Simulation summary

Q: What does DFT (PBEsol) give for TaCr4NbC6 [Pmmm]?
A: The mean distance from Cr to its 6 nearest neighbours is 2.083 Å.